A neutral Rh-on-Ta antisite in TaRu2Rh [P4/mmm] (32-atom cell) was studied in r2SCAN+rVV10, where its density of states within about 0.4 eV of the Fermi level equals 0.894 states/eV per atom.
Rh8Al [I4/mmm] was studied in PET-OMAD-S (machine-learned potential), where its energy of formation equals -0.19 eV per atom.
A (10-10)-oriented surface of Ca4Mg3 [R-3] (8.6 Å thin film) was studied in HSEsol (remark: doubtful: it includes the strain energy of another functional's geometry), where its surface energy equals 0.62 J/m².
Within optB88-vdW, a (110)-oriented surface of Ti2Pd2GaBi [I-42d] (8.6 Å thin film) is found to have a work function of 4.10 eV.
Within HSE, a (010)-oriented surface of BeGeN2 [Pna2_1] (11.8 Å thin film) is found to have an ionization potential of 6.83 eV.
Within PBEsol+D3(BJ), Al-site Pb (next to 2 N) in Ga3Al2N2As3 [Cm] (sublattice concentration 1/8) (remark: doubtful: it includes the strain energy of another functional's geometry) is found to have a substitution energy of 2.00 eV.
A (101)-oriented surface of La4Sc [I4/mmm] (10.7 Å thin film) was studied in rMS-RPBEl (remark: doubtful: it includes the strain energy of another functional's geometry), where its surface energy equals 0.87 J/m².
Si-site Ga (next to 3 Hf and 6 Pt) in Hf3Pt4Si4 [C2/m] (sublattice concentration 1/12) was studied in HSE, where its density of states within about 0.4 eV of the Fermi level equals 0.244 states/eV per atom.
A neutral B vacancy in Sc2NbB6 [P6/mmm] (27-atom cell) was studied in MN15-L, where its density of states within about 0.4 eV of the Fermi level equals 0.254 states/eV per atom.
Within PET-OMAD-S (machine-learned potential), In5N2P2Sb [I-4m2] is found to have an elastic constant C44 of 32.80 GPa, a Poisson's ratio (Hill average) of 0.347, a longitudinal speed of sound in a polycrystal of 4.361 km/s, a transverse speed of sound in a polycrystal of 2.111 km/s and an elastic Debye temperature of 250.4 K.
Within r²SCAN, Sr3Fe2SnO9 [P-3m1] is found to have a density of states within about 0.4 eV of the Fermi level of 0.087 states/eV per atom, a spin polarisation near the Fermi level of 79.52 %, a shear modulus (Hill average) of 96.86 GPa, a Young's modulus (Hill average) of 243.8 GPa, an elastic constant C11 of 301.7 GPa and an elastic constant C12 of 104.9 GPa.
A (001) slab of Ba3Ag2Sn2 (~8 Å thick, indexed on the ordered crystal's axes, outermost Sn replaced by Si) was studied in rev-vdW-DF2, where its work function equals 2.59 eV.
Within vdW-DF-cx, a (101)-oriented surface of LaAgF4 [P4/mmm] (13.2 Å thin film) is found to have an ionization potential of 6.22 eV.
Within r²SCAN, a (100)-oriented surface of TiCu2 [Cmcm] (3.9 Å thin film) is found to have a work function of 4.71 eV.
CdSn4Se5 [I4/m] was studied in HSE (remark: doubtful: the cell's symmetry or starting geometry may have kept it from a lower structure), where its computed smallest direct gap equals 0.510 eV and its hole mass (harmonic mean over directions) equals 0.228 m_e.
Within HSE, the (111) surface of AuCu3-type YTl3 [Pm-3m] (5.4 Å film) (remark: doubtful: it includes the strain energy of another functional's geometry) is found to have a surface energy of 0.63 J/m².